{"compound": "C16H30Si2", "space_group": "P-1", "system": "at 1.5 GPa", "method": "TASK", "direction-averaged hole mass m_h (harmonic mean) [m0]": 2.401}
{"compound": "Mg4SSe2Te", "space_group": "Aem2", "method": "DFT (r2SCAN)", "volume [Å³ per atom]": 26.9}
{"compound": "Ga3TeSe2", "space_group": "C2/m", "method": "r2SCAN+D3(BJ)", "volume [Å³ per atom]": 26.8}
{"compound": "MgPd5Ag2", "space_group": "I4/mmm", "method": "DFT (r2SCAN)", "elastic stiffness constant C33 [GPa]": 175.2, "elastic stiffness constant C44 [GPa]": 69.85, "ν_H": 0.354, "longitudinal wave velocity of the polycrystalline aggregate [km/s]": 4.436, "polycrystalline transverse sound velocity [km/s]": 2.106, "Debye temperature (elastic) [K]": 282.4}